DFT results

InAl7N8 (indium aluminum nitride) (space group Cm), gold at the indium position, ordered alloy
functional: DFT-r2SCAN
remark: the spin is unsure
Au local moment for q = +1 (PAW sphere): 0.73 μB
Au local moment for q = 0 (PAW sphere): 0.53 μB
Au local moment for q = -1 (PAW sphere): 0.29 μB

zircon-type ZrSiO4, gold at the zirconium position
functional: DFT-r2SCAN
remark: the spin is unsure
Au local moment for q = 0 (PAW sphere): 0.36 μB
Au local moment for q = -2 (PAW sphere): 0.65 μB